{"formula": "NiRhAs(111) slab", "sg": "P4/nmm", "xc": "RPBE", "RPBE-calculated hydrogen adsorption energy ΔE_H* [eV]": -0.55, "CH₃ adsorption energy using the revised PBE functional of Hammer, Hansen and Nørskov [eV]": 0.88, "RPBE adsorption energy of H relative to that of CH₃ [eV]": -1.43}
{"formula": "CuPN₂", "sg": "I-42d", "xc": "r2SCAN+rVV10", "atomic volume [Å³/atom]": 10}
{"formula": "Pt₂BeB₂(101) slab", "sg": "I4/mmm", "xc": "DFT-PBE", "work function φ [eV]": 4.7}
{"formula": "Sc₃Zr(101) slab", "sg": "I4/mmm", "xc": "DFT-PBE", "work function φ [eV]": 3.0}
{"formula": "VGa₄(110) slab", "sg": "Im-3m", "xc": "DFT-r2SCAN", "work function φ [eV]": 4.3}
{"formula": "cation-first Al₄AsSb₃-on-GaIn₃As₄ heterojunction at a strain of +0.8%", "xc": "HSE06 with PBE spin-orbit shift and PBE potential alignment", "remark": "positive if it keeps its carrier in the second material", "valence band offset [eV]": -0.0839, "offset between the conduction band minima [eV]": 0.945}
{"formula": "1T-GeTe₂", "sg": "P-3m1", "xc": "r2SCAN+rVV10", "total magnetic moment per atom [μ_B/atom]": 0.0}
{"formula": "InTiO2(AsO4)", "sg": "P-1", "xc": "NEVPT2", "E(⁴T_2) of Cr³⁺ [eV]": 1.84, "energy of the ⁴T1(F) ligand-field band of trivalent chromium [eV]": 2.91}
{"formula": "NV⁻ in strained 3C-SiC (back-site Ge, ε = (−2, +2, −2)%)", "xc": "VASP (PBE)", "D value [MHz]": 1598, "rhombic ZFS parameter [MHz]": 151}
{"formula": "rock-salt AgI", "xc": "r2SCAN+rVV10", "formation enthalpy [eV/atom]": -0.3, "experimental value": "AgI (phase not stated): formation enthalpy = -61.84 kJ/mol (298 K)"}
{"formula": "Ga-doped Ge (10^19.9 cm⁻³) grown at 900 °C", "xc": "HSE (25% exact exchange in Si, 33% in Ge) defect energies with mass action", "remark": "in holes, at the solubility limit", "log₁₀ of the upper limit on doping in cm⁻³": 20.72}
{"formula": "NiCuZn", "sg": "Imm2", "xc": "DFT-r2SCAN", "density [g/cc]": 8.97, "decomposition energy (negative if stable) [meV atom⁻¹]": 56, "cohesive energy (E_coh) [eV/atom]": 3.45, "DOS at the Fermi level [per eV per atom]": 0.38}
{"formula": "Cu₂Hg₃Cl₈", "sg": "R-3m", "xc": "DFT-HSE06", "calculated band gap [eV]": 1.9}
{"formula": "Ba3La3Rh11", "sg": "P3m1", "xc": "DFT-PBE", "density [g/cc]": 9.05, "decomposition energy (negative if stable) [meV atom⁻¹]": 31, "cohesive energy (E_coh) [eV/atom]": 5.17, "DOS at the Fermi level [per eV per atom]": 0.86}
{"formula": "TbRhSb", "sg": "Pnma", "xc": "DFT-r2SCAN", "formation enthalpy [eV/atom]": -1.1}
{"formula": "Dy3Ni2IrZn3", "sg": "P-62m", "xc": "DFT-r2SCAN", "remark": "4f levels left out", "calculated band gap [eV]": 0.0}